With r²SCAN, we obtain for Ag in Fm-3m (in tension along [111], other stresses relaxed) (remark: past the first instability in r2SCAN) a lowest normal-mode frequency of a small supercell at tensile strain ε = 10% (centre-of-mass translations omitted, negative for an unstable mode) of 1.06 THz and a lowest normal-mode frequency of a small supercell at tensile strain ε = 17.5% (centre-of-mass translations omitted, negative for an unstable mode) of -0.99 THz.

Calculations on beryllium (Be) in P6₃/mmc (fully relaxed (0001)[11̄00] shear deformation) with r²SCAN yield a min. phonon freq. (12.2% shear strain, small-supercell q-points, excl. Γ acoustic modes, imaginary if < 0) of 8.55 THz.

Calculations on indium arsenide (InAs) in F4̄3m (fully relaxed (111)[11̄0] shear deformation) with r²SCAN yield a min. phonon freq. (28% shear strain, small-supercell q-points, excl. Γ acoustic modes, imaginary if < 0) of 0.88 THz.

With r²SCAN, we obtain for platinum dialuminide (PtAl₂) in Fm3̄m (CaF2 structure, [100] tensile test at a constant negative hydrostatic pressure of magnitude 2 GPa, other stresses relaxed, stress and strain zeroed at that pressure) a lowest normal-mode frequency of a small supercell at tensile strain ε = 7.5% (centre-of-mass translations omitted, negative for an unstable mode) of 1.53 THz.